At the PBEsol on r²SCAN+rVV10 geometries level, perovskite SrTiO3 with 1 Ga for Ti and 1 F for O in 4 formula units (lowest arrangement found, stress-free, space group Pm, pseudocubic axes a ≤ b ≤ c) (remark: not checked against measurements) shows an average a-axis dynamical effective charge of strontium of 2.49 e, an avg. Sr Born effective charge (BEC, bb component) of 2.54 e, an average Born effective charge of Sr along the c axis of 2.63 e, an average a-axis dynamical effective charge of titanium of 6.69 e, an avg. Ti Born effective charge (BEC, bb component) of 6.50 e and an average Born effective charge of Ti along the c axis of 5.85 e.